DFT results

Formula  Case  Theory  Remark  Core-electron binding energy shift ΔCEBE of Ga 2p from the Ga mean in the defect-free film [eV]
a-InGaZnO (In:Ga:Zn = 2:3:1)  Ga atom (neighbours O at 1.84, 1.90 and 1.91 Å; H at 1.53 Å; nearest metal Ga at 2.87 Å; 1.53 Å from the defect) at an O vacancy holding one H (charge -1; as H on metal; the missing O was bonded to 1 In, 2 Ga and 1 Zn; nearest metals Zn at 1.5 Å, Ga at 1.8 Å, Ga at 2.1 Å, Zn at 2.6 Å and In at 3.6 Å)  LAK ΔSCF on r2SCAN geometries  not checked against measurements; a learned potential made the glass; metals trap two of the electrons, and in HSE06 such forms are almost never as stable as charge +1; without the cell's charged background, about 0.2 eV higher per unit of positive charge  -0.01